First-principles data

When BaPbSn (P3m1) is calculated with r²SCAN, the ab-plane effective electron mass is 0.060 m_e and the electron effective mass along c is 0.40 m_e. We ran r²SCAN on Sc2Rh4GaAl (P4/mmm) and found that its interband ε2 averaged over 800–2500 nm is 41. When AlInLaY (#216) is calculated with r²SCAN, the n(La 5d) per atom summed over filled states is 2.4, the centroid of the occupied La 5d PDOS (EF = 0) is -2.10 eV, the n(La 4f) per atom summed over filled states is 0.2, the centroid of the occupied La 4f PDOS (EF = 0) is -1.08 eV, the n(Y 4d) per atom summed over filled states is 1.9 and the centroid of the occupied Y 4d PDOS (EF = 0) is -1.82 eV. When Ge₄Ni₄Sr₃ (#217) is calculated with r²SCAN, the magnitude of the Ni quadrupole coupling constant is 0.459 MHz, the position of the highest-frequency peak in the nickel NQR spectrum is 0.230 MHz, the principal EFG component Vzz at the Ge site is -8.21 ×10²¹ V/m², the asymmetry parameter of the electric field gradient at Ge is 0.00, the magnitude of the Ge quadrupole coupling constant is 38.9 MHz and the position of the highest-frequency peak in the germanium NQR spectrum is 6.48 MHz. We ran r²SCAN on Cu₃Sr₂Zn₂ (#12) and found that its n(Cu 3d) per atom summed over filled states is 9.8, its centroid of the occupied Cu 3d PDOS (EF = 0) is -3.00 eV, its n(Zn 3d) per atom summed over filled states is 10 and its centroid of the occupied Zn 3d PDOS (EF = 0) is -7.50 eV. When HfMgO₄Zn (#74) is calculated with r²SCAN, the energy separation between the two highest valence bands is 0.00 eV. When CeW2Si2C (P4/mmm) is calculated with r²SCAN, the colour parameter L* is 76, the CIELAB a* is -2, the b* (CIELAB color) is 3 and the metric chroma C*ab is 3. When C₁₃H₂₂O (#4) is calculated with r2SCAN+rVV10, the DOS effective mass md* of the conduction band is 9.3 m_e, the effective density of states for electrons at T = 300 K is 7.2e+20 cm⁻³, the spacing of the two lowest CBs is 0.33 eV, the effective mass of holes is 8.8 m_e, the hole DOS effective mass is 9.8 m_e and the 300 K effective density of valence-band states NV is 7.7e+20 cm⁻³. We ran r2SCAN+rVV10 on Ba₂Mg₂OSb₂ (#194) and found that its ∂Eg/∂p is -19.9 meV/GPa, its theoretical band gap volume deformation potential is 0.90 eV, its theoretical change in the smallest direct energy gap per unit volumetric strain is 1.40 eV and its inverse volume compressibility is 45.3 GPa. We ran r²SCAN on CaIn₆Sn (#123) and found that its volume is 26.5 A^3/atom. We ran r²SCAN on Ba3Y2O6 (I4/mmm) and found that its principal EFG component Vzz at the Y site is 15.4 ×10²¹ V/m² and its asymmetry parameter of the electric field gradient at Y is 0.00. We ran r2SCAN shifted to the HSE06 gap on CaCs₂F₆Sn (#225) and found that its E_onset (direct absorption, α = 10/μm) is 5.64 eV, its optical absorption coefficient for vertical transitions at a wavelength of 589 nm is 0.00 per μm and its photovoltaic efficiency limit of a 0.5 μm film from direct optical transitions is 0.0 %. When F₆LiPuV (#163) is calculated with r2SCAN+U shifted to the HSE06 gap, the theoretical absorption edge offset above Eg is 0.01 eV, the E_onset (direct absorption, α = 10/μm) is 2.73 eV, the optical absorption coefficient for vertical transitions at a wavelength of 589 nm is 0.00 per μm and the photovoltaic efficiency limit of a 0.5 μm film from direct optical transitions is 5.6 %. When AlTiZr (#63) is calculated with r²SCAN, the ħω_p is 2.13 eV, the square root of the mean-square Fermi velocity is 2.21 ×10⁵ m/s, the ρ0 × λ is 25.9 ×10⁻¹⁶ Ω m², the minimum plasma frequency is 1.64 eV, the maximum Drude plasma frequency is 2.40 eV and the electrical resistivity times electron mean free path (ρ·λ) for transport along the best axis is 21.0 ×10⁻¹⁶ Ω m². We ran r²SCAN on ordered Ta₀.₇₅Nb₀.₂₅Mo₂ (#71) and found that its ε2 at 0.5 eV excluding the intraband (Drude) term is 45, its ε2 at 0.75 eV excluding the intraband (Drude) term is 40, its ε2 at 1 eV excluding the intraband (Drude) term is 44, its ε2 at 1.25 eV excluding the intraband (Drude) term is 36, its ε2 at 1.5 eV excluding the intraband (Drude) term is 31 and its ε2 at 2 eV excluding the intraband (Drude) term is 24. When Mo₂NaNpO₈ (#82) is calculated with r²SCAN, the magnetic moment is 0.00 Bohr magnetons per atom.